Calculated properties

In6Se7 (P2_1/m), at 300 K / r²SCAN+rVV10 / Λ_median of heat-carrying phonons: 4.1 nm / median v_g (heat carriers): 1.2 km/s / τ_median of heat-conducting phonons: 3.4 ps
NiGaCr4Se8 (F-43m), at 600 K / r²SCAN / Λ_median of heat-carrying phonons: 42 nm / median v_g (heat carriers): 2.4 km/s / τ_median of heat-conducting phonons: 15 ps
Nb3Sb2Te5 (I-43m), at 600 K / r²SCAN / Λ_median of heat-carrying phonons: 57 nm / median v_g (heat carriers): 2.7 km/s / τ_median of heat-conducting phonons: 16 ps
LiNbO3-type MgTiO3 (R3c), at 300 K / r²SCAN / Λ_median of heat-carrying phonons: 31 nm / median v_g (heat carriers): 4.8 km/s / τ_median of heat-conducting phonons: 5.8 ps
GdMn2O5 (Pbam), at 300 K / r²SCAN+U / Λ_median of heat-carrying phonons: 110 nm / median v_g (heat carriers): 3.3 km/s / τ_median of heat-conducting phonons: 24 ps
AgAlP2S6 (C2), at 300 K / r²SCAN+rVV10 / Λ_median of heat-carrying phonons: 15 nm / median v_g (heat carriers): 2.5 km/s / τ_median of heat-conducting phonons: 5.2 ps
CoMn2O4 (I4_1/amd), at 300 K / r²SCAN+U / Λ_median of heat-carrying phonons: 110 nm / median v_g (heat carriers): 3.5 km/s / τ_median of heat-conducting phonons: 27 ps
Ba8Zr3Sb4O24 (I4/mmm), at 300 K / r²SCAN / Λ_median of heat-carrying phonons: 53 nm / median v_g (heat carriers): 3.1 km/s / τ_median of heat-conducting phonons: 15 ps
MgHg2Cd2Te5 (I-4m2), at 300 K / r²SCAN+rVV10 / Λ_median of heat-carrying phonons: 7.5 nm / median v_g (heat carriers): 1.2 km/s / τ_median of heat-conducting phonons: 6.4 ps
ZrV2Se4 (Cm), at 600 K / r²SCAN / Λ_median of heat-carrying phonons: 20 nm / median v_g (heat carriers): 2.4 km/s / τ_median of heat-conducting phonons: 7.1 ps
Al6(BO3)5F3 (P6_3/m), at 300 K / r²SCAN / Λ_median of heat-carrying phonons: 60 nm / median v_g (heat carriers): 4.6 km/s / τ_median of heat-conducting phonons: 13 ps
MoF3 (R-3c), at 300 K / r²SCAN+U / Λ_median of heat-carrying phonons: 24 nm / median v_g (heat carriers): 3.0 km/s / τ_median of heat-conducting phonons: 7.6 ps
Ba3SrSi2 (Pmc2_1), at 600 K / r²SCAN / Λ_median of heat-carrying phonons: 8.3 nm / median v_g (heat carriers): 1.5 km/s / τ_median of heat-conducting phonons: 4.5 ps
Cu2Ga2SeS3 (C2), at 600 K / r²SCAN / Λ_median of heat-carrying phonons: 76 nm / median v_g (heat carriers): 2.8 km/s / τ_median of heat-conducting phonons: 25 ps
LiZnSb (F-43m), at 300 K / r²SCAN / Λ_median of heat-carrying phonons: 27 nm / median v_g (heat carriers): 2.1 km/s / τ_median of heat-conducting phonons: 12 ps
MgIn2S4 (Fd-3m), at 600 K / r²SCAN / Λ_median of heat-carrying phonons: 66 nm / median v_g (heat carriers): 2.9 km/s / τ_median of heat-conducting phonons: 25 ps
TbS2 (P2_1/c), at 300 K / r²SCAN / Λ_median of heat-carrying phonons: 20 nm / median v_g (heat carriers): 2.4 km/s / τ_median of heat-conducting phonons: 8.4 ps
FeP3O11 (C2/c), at 600 K / r²SCAN+U / Λ_median of heat-carrying phonons: 5.7 nm / median v_g (heat carriers): 2.5 km/s / τ_median of heat-conducting phonons: 2.4 ps
Cs2Mn3S4 (Ibam), at 300 K / r²SCAN+rVV10 / Λ_median of heat-carrying phonons: 26 nm / median v_g (heat carriers): 1.9 km/s / τ_median of heat-conducting phonons: 13 ps
GdCuO2 (P6_3/mmc), at 300 K / r²SCAN / Λ_median of heat-carrying phonons: 140 nm / median v_g (heat carriers): 2.8 km/s / τ_median of heat-conducting phonons: 44 ps
ZnCo4O8 (C2/m), at 300 K / r²SCAN+U / Λ_median of heat-carrying phonons: 10 nm / median v_g (heat carriers): 4.0 km/s / τ_median of heat-conducting phonons: 2.7 ps
BaP3 (C2/m), at 600 K / r²SCAN / Λ_median of heat-carrying phonons: 16 nm / median v_g (heat carriers): 2.3 km/s / τ_median of heat-conducting phonons: 6.1 ps
Mg3ZnTe4 (P-43m), at 300 K / r²SCAN+rVV10 / Λ_median of heat-carrying phonons: 200 nm / median v_g (heat carriers): 2.0 km/s / τ_median of heat-conducting phonons: 110 ps
CuMnHfSe4 (Imma), at 300 K / r²SCAN / Λ_median of heat-carrying phonons: 68 nm / median v_g (heat carriers): 1.9 km/s / τ_median of heat-conducting phonons: 27 ps